Computed values

trigonal BaCu2GeS4 (P3121, no. 152) was studied in PBEsol (remark: doubtful), where its static relative permittivity equals 11.7.
orthorhombic Cs4Au2BiSb (Amm2, no. 38) was studied in r2SCAN, where its static relative permittivity equals 11.7.
ilmenite-type cadmium metagermanate was studied in r²SCAN+D3(BJ)-ATM, where its static relative permittivity equals 12.3.
Within r2SCAN, orthorhombic ordered Ba0.25Ca0.75S (Cmmm, no. 65) (under +3% shear between [001] and [100]) is found to have a static relative permittivity of 13.2.